DFT results

Crystal  Functional  Remark  Result
BaMg$_2$P$_2$(10-11)/CdZnTe$_2$(100) [zincblende (110)]  r2SCAN+rVV10 with HSE06 band edges  -  valence band lineup (film measured from the substrate) -0.639 eV; conduction band lineup (film measured from the substrate) -0.412 eV
MgPSe$_3$/In2Se3-down bilayer  r2SCAN+rVV10 with HSE06 band edges  -  conduction band lineup (top layer measured from the bottom layer) 0.435 eV
LiCl(001)–Ta(110) interface  r2SCAN+rVV10 with HSE06 band edges  -  electron Schottky barrier 3.41 eV
Ir$_3$Ge$_7$(110)/InGaAs$_2$(100) [zincblende (110)]  r2SCAN+rVV10  this method failed a lab check: work of separation  work of separation (WoS) 1.53 J/m^2